Computed values

Crystal	Symmetry	System	Functional	Remark	Lowest stable charge state q [e]
Al7BN8	Cm, monoclinic	point defect Si_i, ordered phase of the alloy	r2SCAN with HSE06 band edges	a lower state may be missing	-2